{"formula": "Mg5ZnO6", "sg": "Cmmm", "case": "at 7.5 GPa", "xc": "PBEsol", "conduction-band effective mass [m_e]": 0.34}
{"formula": "HfTiSn2O8", "sg": "No. 156", "case": "+1% uniaxial strain along [0001]", "xc": "PBEsol", "remark": "doubtful", "conduction-band effective mass [m_e]": 5.55}
{"formula": "MgBiSbSe4", "sg": "C2/m", "case": "+2% uniaxial strain along [100], other dimensions held", "xc": "PBEsol", "remark": "doubtful: the differences between the cells may be largely numerical noise or rounding", "conduction-band effective mass [m_e]": 0.27}
{"formula": "wurtzite CdTe", "lab value": "CdTe (F-43m): electron mass 0.098 m_e", "xc": "r2SCAN", "conduction-band effective mass [m_e]": 0.09}
{"formula": "rock-salt SrS", "sg": "No. 225", "case": "at 1.5 GPa", "xc": "PBE+D3", "conduction-band effective mass [m_e]": 0.44}
{"formula": "GaAlO3", "sg": "Cm", "case": "+1.6% biaxial strain in the (001) plane", "xc": "PBE", "conduction-band effective mass [m_e]": 0.30}
{"formula": "SnC3Si", "sg": "No. 160", "xc": "LDA", "conduction-band effective mass [m_e]": 0.21}
{"formula": "SrCdAsI", "sg": "Pmm2", "xc": "PBE+D3(BJ)", "conduction-band effective mass [m_e]": 0.21}
{"formula": "ZnCdSc4O8", "sg": "F-43m", "xc": "r2SCAN", "conduction-band effective mass [m_e]": 0.41}
{"formula": "YNbO4", "sg": "No. 65", "case": "at 3 GPa", "xc": "LAK", "conduction-band effective mass [m_e]": 0.92}
{"formula": "LaAgTi2O6", "sg": "No. 123", "case": "+3.6% biaxial strain in the (001) plane", "xc": "PBE", "remark": "doubtful", "conduction-band effective mass [m_e]": 0.71}
{"formula": "BaH2GeO4", "sg": "No. 122", "case": "on the lattice of SrH2GeO4", "xc": "PBEsol", "conduction-band effective mass [m_e]": 0.43}